Calculated properties

Cu12Ga3Ge (Fmm2) by DFT (r2SCAN) => mean interatomic distance between gallium and its 12 nearest neighbouring atoms 2.584 Å
Sc2ZrNiCu2AlGa2 (Amm2) by DFT (r2SCAN) => mean interatomic distance between gallium and its 12 nearest neighbouring atoms 2.813 Å
Mg2Pd10AlGa3 (Amm2) by DFT (r2SCAN) => mean interatomic distance between gallium and its 12 nearest neighbouring atoms 2.692 Å
Ti2Au2AlGa3 (Fmmm) by DFT (r2SCAN) => mean interatomic distance between gallium and its 12 nearest neighbouring atoms 2.820 Å